First-principles data

Calculations on orthorhombic NbSi4Ti (space group F222, No. 22) (+1.6% uniaxial deformation along [100]) with SevenNet-l3i5 (machine-learned potential) yield an E_strain of 2.061 meV per atom and a tension-positive uniaxial stress of 2.794 GPa. With PET-OMAD-S (machine-learned potential), we obtain for cubic tungsten(VI) sulfide (space group Pm-3m, No. 221) (+2.4% biaxial strain in (111), no Poisson relaxation) an E_strain of 18.04 meV per atom and a mean biaxial stress (tension positive) of 4.594 GPa.